According to r²SCAN+rVV10, rock-salt Al0.75Sc0.25N co-doped with 2.08 at.% Mg and 2.08 at.% Si (cation basis) (stress-free, one quasi-random Al34Sc12SiMgN48 cell) has an effective number of nearest neighbors of Al of 5.9, an average bond length of Al of 2.055 Å, an effective number of nearest neighbors of Sc of 5.9, an average bond length of Sc of 2.152 Å, an effective number of nearest neighbors of Mg of 5.8 and an average bond length of Mg of 2.134 Å.
At the r²SCAN+rVV10//rev-vdW-DF2 level, CH3NCCH2(ads) → CH2CNCH2(ads) + H(ads) on Al/Cu-terminated η2-CuAl(001) in the b < c < a axis setting (remark: the same calculation in rev-vdW-DF2 missed its lab check; the barrier may be too low, as DFT didn't follow the whole path) shows an activation energy from the adsorbed reactant of 1.61 eV and a transition-state energy referenced to the vapor-phase reactant of -1.27 eV.
According to PW6B95-D3(BJ)//ωB97X-D3(BJ), the gas-phase ligand exchange Mo((CH3)3CN)2Cl2 + AlH3 → MoH((CH3)3CN)2Cl + AlH2Cl (remark: not checked against measurements) has a ΔrH(298 K) of -36.0 kJ/mol.
According to DD-PBE0 on HSE06 geometries, substitutional Cd on the Al site (Cd_Al) in alpha-aluminum(III) oxide (charge +1, spin 1, about C3 symmetry, nucleus: Al with 6 O at 1.85 to 1.98 Å, 1.88 Å from the atom with the most spin, mean of 3 alike) (remark: the isotropic part lacks core polarization) has an isotropic component of the aluminum-27 hyperfine interaction of -4.82 MHz and a ²⁷Al dipolar hyperfine coupling b (A∥ = a_iso + 2b) of 0.56 MHz.
At the PBEsol on r²SCAN geometries level, an interstitial Pd atom (Pd_i) in Nb2N (niobium subnitride) (P-31m, trigonal) (remark: not checked against measurements; a lower, disordered structure isn't counted) shows a heat of solution of Pd from bulk palladium of 5.46 eV.
At the RPBE+D4 level, Zn substituting for Cu at the coincidence interface of Al-terminated θ-CuAl2(001) with two sheets of graphene (one solute atom per 1.08 nm², matched at 3:20 surface cells, rotated by 15°, graphene strained by 3.5% and -0.4%) (remark: the same calculation in r2SCAN missed its lab check; an idealized interface, with no sites tried inside the graphene; its dispersion energy is unsure; its electronic state is unsure) shows a Rice-Wang change in work of separation per solute atom, solute on the CuAl2 fracture surface (negative if embrittling) of 0.03 eV.
At the r²SCAN level, an O vacancy with added 2 H near the interface of SiO2 on Si(001) (model 2) (1.4 Å into the amorphous SiO2 from interface 1) (remark: one site in one model; not checked against measurements) shows a binding energy of 2 H relative to free atoms (positive = bound), in charge state 0 before and after of 5.20 eV, an Eb relative to 2 isolated H atoms (Eb > 0 if bound), EF at the valence band maximum of Si of 5.20 eV, a binding energy relative to 2 free H atoms (positive if bound), Fermi level at mid-gap of Si of 5.20 eV and an Eb relative to 2 isolated H atoms (Eb > 0 if bound), EF at the conduction band minimum of Si of 5.20 eV.
At the HSE06 on r²SCAN+rVV10 geometries level, perovskite CaTiO3 with 1 Sc for Ti and 1 interstitial H in 8 formula units (lowest arrangement found, stress-free, space group P1) (remark: not checked against measurements) shows a theoretical band gap of 3.94 eV.
At the ωB97M-V/SMD//B3LYP-D4 with 12 explicit outer waters and a learned potential's vibrations level, the aqueous conversion of [Bi(C6H4O2)(OH)(H2O)2] (square pyramidal, singlet, ligand bound by 2 phenolic O) to [Bi(C6H4O2)(OH)(H2O)] (seesaw, singlet, ligand bound by 2 phenolic O) (balanced by liquid water; ligand, in any protonation state: catecholate) (remark: not checked against measurements; unsure by about 10 kJ/mol) shows a standard Gibbs free energy change at 25 °C of 14.0 kJ/mol.
At the PBE0-D3(BJ)/SMD//B3LYP-D4 level, the splitting of the Ge–N bond of GeF3-NHGe(OH)3 (a molecular model of the oxidised surface of germanium nitride) on reaction with HF in water (3 further explicit waters, etchant at 1 mol/L, associative path) (remark: this method missed its lab check; in ωB97M-V/SMD it lies below a neighboring minimum, so is no barrier from that side) shows a G(TS2) − G(separated reactants) for H transfer at 25 °C of 2.4 kJ/mol and a G(TS3, 2 H transfers) − ΣG(isolated reactants) at 25 °C of 2.4 kJ/mol.
According to CCSD(T)//ωB97X-D3(BJ), the gas-phase ion-pair formation e⁻ + InCl2(NEtMe) → InCl(NEtMe)⁺ (rearranged) + Cl⁻ + e⁻ (remark: not checked against measurements) has a thermochemical reaction threshold ΔE(0 K) of 7.17 eV.
At the LDA on r²SCAN+rVV10 geometries level, a free-standing (100) film of 6 cation layers cut from polar orthorhombic (Pca21) HfO2 (polar axis c, 1×2 cell, bare, doped with 1 La for Hf and 1 F for O per 51 Å² cell, dopants in the second cation layer) (remark: not checked against measurements) shows a La incorporation energy from hexagonal La2O3 and HF with monoclinic HfO2 and H2O formed of -0.672 eV per La and a change in vacuum-level discontinuity on dopant incorporation (surface near the dopants minus remote surface) of -0.30 eV.
According to harmonic transition-state theory on r²SCAN+rVV10//rev-vdW-DF2, the reaction CH2C(CH2)NCHC* → CH2C(CH2)N* + CHC* on Si-terminated NiSi2(111) precovered with 15.6 Si per nm² (1.15 nm² cell) (remark: the same calculation in rev-vdW-DF2 missed its lab check on clean surfaces' barriers; the surface itself rearranges; the barrier may be too high, as the path starts above the reactants' lowest state) has a log10 k_fwd (s⁻¹) at 200 °C of -1.5, a log10 k_fwd (s⁻¹) at 300 °C of 1.2 and a log10 k_fwd (s⁻¹) at 400 °C of 3.1.
According to harmonic transition-state theory on rev-vdW-DF2, the reaction Al(N(CH3)2)3* → Al(N(CH3)2)2* + N(CH3)2* on Al-terminated θ-CuAl2(001) precovered with 21.9 Cu per nm² (1.83 nm² cell) (remark: this method missed its lab check on clean surfaces' barriers; the layer has a lower arrangement that the search missed; the surface itself rearranges; the layer rearranges into a lower form than its reference; the layer is metastable; may be too fast, as any rise to the separated fragments isn't counted) has a base-10 logarithm of the reactive sticking coefficient at 300 °C of 0.0.
At the r²SCAN level, Ti substituting for Si at the coincidence interface of tetragonal MoSi2(110) with Ti-terminated TiN(111) (one solute atom per 0.71 nm², matched at 4:9 surface cells, rotated by 0.1°, TiN strained by 0.9% and 0.6%) (remark: not checked against measurements; an idealized interface, with no sites tried inside the TiN; the conductor would break within itself first) shows an E_seg at the TiN fracture surface vs. a bulk MoSi2 substitutional site (negative = bound) of 0.79 eV.
According to HISS, substitutional C on the O site (C_O) in monoclinic zirconium(IV) oxide (on the O site with 3 Zr neighbours at a mean 2.09 Å, net spin 1 μB at charge +5 and 0 μB at charge +4, in a metastable form at charge +5) (remark: it has rearranged away from the named sites; one charge is never the lowest (negative U); such values missed their lab check) has a classical (Franck-Condon) emission energy for radiative electron capture at charge +5 of 2.31 eV.
At the G0W0@ωB97X-D3(BJ)//ωB97X-D3(BJ) level, gaseous Zn(NiPr2) (name: (diisopropylamido)zinc) (remark: not checked against measurements) shows an ionization energy of occupied level 7, counted from the highest, degenerate levels grouped of 12.4 eV, an ionization energy of occupied level 8, counted from the highest, degenerate levels grouped of 12.5 eV, an ionization energy of occupied level 9, counted from the highest, degenerate levels grouped of 12.5 eV, an ionization energy of occupied level 10, counted from the highest, degenerate levels grouped of 13.7 eV, an ionization energy of occupied level 11, counted from the highest, degenerate levels grouped of 14.1 eV and an ionization energy of occupied level 12, counted from the highest, degenerate levels grouped of 14.2 eV.
At the HSE06 on r²SCAN geometries level, an O atom (bonded to 1 In and 2 Zn at 1.91 to 2.30 Å) in amorphous In-Zn oxide (In:Zn = 2:1) (defect-free, quenched sample 5) (remark: such values missed their lab check; a learned potential made the glass) shows a ¹⁷O QCC (C_Q) of 4.65 MHz.
At the harmonic transition-state theory on rev-vdW-DF2 level, Si3H8* dissociation to SiH3SiHSiH3* and H* on N(CH3)2-precovered (3.7 nm⁻²), Si-terminated C54-TiSi2(111) (1.36 nm² cell) (remark: this method missed its lab check on clean surfaces' barriers; the surface itself rearranges; the layer rearranges into a higher form than its reference, and a lower one may exist) shows a log10 of the reverse rate constant in s⁻¹ at 300 °C, per site at unit coverages of 7.3.
According to PBEsol on HSE06 geometries, C on Ge's site next to N on Ge's site in diamond-cubic Ge (Fd-3m) (at the measured lattice, charge 0, spin 1/2, about C3v symmetry, nucleus: Ge with 1 C at 1.99 Å and 3 Ge at 2.47 to 2.50 Å, 1.99 Å from the atom with the most spin, mean of 3 alike) has an atomic spin population (Voronoi partitioning) of 0.004 electrons.
At the PBEsol on HSE06 geometries level, substitutional F on the O site adjacent to substitutional Zr on the La site (F_O–Zr_La) in A-type lanthanum sesquioxide (charge -1, spin 1/2, on the O site with 6 La at a mean 2.73 Å, about C1 symmetry) (remark: the cell is far too small for this state) shows a total spin population on the F atoms of 0.00 electrons, a total spin population on the La atoms of 0.58 electrons, a total spin population on the O atoms of 0.41 electrons and a total spin population on the Zr atoms of 0.01 electrons.
At the r²SCAN+rVV10//rev-vdW-DF2 level, the reaction Ru(cod)(CO)3* + O* → Ru(cod)(CO)2* + CO2* on Ru(0001) precovered with 7.5 O per nm² (1.59 nm² cell, cod: 1,5-cyclooctadiene) (remark: the same calculation in rev-vdW-DF2 missed its lab check on clean surfaces' barriers; a ligand is bound by another atom than usual; the barrier may be too low, as DFT didn't follow the whole path; DFT didn't follow the whole path) shows an E_act vs. separately adsorbed reactants of 1.94 eV.
According to RPBE//rev-vdW-DF2, the surface reaction Rh(PF3)2_ads → Rh(PF3)_ads + PF3_ads over Rh(100) (remark: this method puts whole depositions too far uphill; a ligand is bound by another atom than usual) has a reaction energy relative to isolated adsorbed species, without coadsorbate interactions of -0.34 eV.
At the optB86b-vdW level, an antiparallel bilayer of GaSe-type AlS sliding from AbbA BaaB to AbbA CbbC stacking (sites lettered from the bottom, anions in capitals) (remark: not checked against measurements) shows a lattice parameter fixed to that of the isolated monolayer of 3.561 Å and a peak interlayer shear stress (out of AbbA BaaB stacking) of 265 MPa.
According to DD-PBE0, low-density amorphous InGaZnO4 (mass density 5.24 g/cm³) containing an O_i defect (at a site where it rests at charge 0 as a peroxide ion, with O bonded to Ga at 1.93 Å, Zn at 2.25 Å, In at 2.48 Å, and O bonded to Zn at 2.11 Å, In at 2.15 Å, Zn at 2.38 Å) (remark: a learned potential made the glass; not checked against measurements, and a related check on crystals missed; a single hole may be bound too weakly; one site in one model; includes a lasting rearrangement of the glass; a lower form of another sort isn't counted) has a (−/2−) double acceptor level below the conduction band of 2.30 eV and a (−/2−) double acceptor level above the valence band of 1.61 eV.
At the PBEsol on HSE06 geometries level, substitutional Li on the Ga site adjacent to an interstitial Li atom (Li_Ga–Li_i) in GaN (gallium mononitride) (charge +1, spin 1, about Cs symmetry, nucleus: N with 4 Ga at 1.93 to 1.95 Å, 2.98 Å from the atom with the most spin, mean of 2 alike) shows an isotropic hyperfine parameter A_iso of ¹⁴N of 1.15 MHz, a ¹⁴N anisotropic hyperfine constant b (A∥ = a + 2b) of 1.34 MHz, a ¹⁴N nuclear quadrupole coupling constant of 0.33 MHz and an atomic spin population (Voronoi partitioning) of 0.058 electrons.
At the rev-vdW-DF2 level, the CH2C + O → CHC + OH reaction with all species adsorbed on Ir(100) (remark: a stray imaginary mode, so a lower structure may lie near) shows a breaking C-H bond distance at the TS of 1.26 Å, a length of the forming H-O bond in the transition state of 1.47 Å, a magnitude of the imaginary vibrational wavenumber at the saddle point, slab kept rigid of 904 cm-1, a q_ads(TS), net Bader charge of -1.13 e and a ΔZPE‡ (forward) of -0.19 eV.
According to LAK on r²SCAN geometries, a Zn atom (bonded to 4 O; 4.00 Å from the defect) at an O vacancy with one H 4.2 Å away (charge -1; as H on metal; the missing O was bonded to 1 In and 3 Zn; the metals nearest to the vacant site are Ga at 1.5 Å, In at 1.8 Å, Zn at 2.5 Å, Zn at 2.6 Å and Zn at 3.3 Å) in a-In–Ga–Zn–O with cation ratio In:Ga:Zn = 1:1:4 (remark: such values missed their lab check; a learned potential made the glass; metals trap two of the electrons, and in HSE06 such forms are almost never as stable as charge +1) has a ⁶⁷Zn NMR quadrupolar coupling parameter C_Q of 16.0 MHz.
At the r²SCAN+rVV10 level, the band of the antisymmetric stretch of H bonded to two Si (one mode per cell) at the reacting site after the step Si2H6(g) → Si2H5* + H* (at the two atoms of one dimer (bare Si and bare Si)) on bare Si(001)-2×1 (2.4 nm² cell) (remark: not checked against measurements; the product may have lower forms) shows an integrated IR absorption intensity per cell, polarised along the surface normal of 100 km/mol.
According to r²SCAN-D4/SMD//B3LYP-D4, the aqueous reaction CH3C(O)OOH + SiH2(CH3)2 → CH3COOH + SiH(OH)(CH3)2 (undissociated molecules at 1 mol/L in pure water, no explicit solvent) (remark: checked against only a few measurements) has a reaction free energy at 25 °C of -420.7 kJ/mol.
According to rev-vdW-DF2, the band of the C-C stretch of CH3 bonded to C (2 modes per cell) at the reacting site after the step ZnEt2 → ZnEt* + Et* on pristine Mo(110) slab (1.1 nm² cell) (remark: the product may have lower forms) has an average bond length for the stretching mode of 1.526 Å.
At the HSE06 on r²SCAN+rVV10 geometries level, wurtzite ZnO with Na on 16.7% of the cation sites and B on 16.7% of the cation sites (stress-free, one quasi-random Zn32Na8B8O48 cell, uniform polarization reversal through the layered hexagonal structure) (remark: not checked against measurements) shows an activation barrier for ferroelectric switching of 157.2 meV per formula unit.